Simulation summary

AlB2-type chromium diboride (+2.25% biaxial strain in the (11-20) plane) was studied in PBEsol (remark: without LO-TO splitting), where its top optical phonon equals 940 cm⁻¹.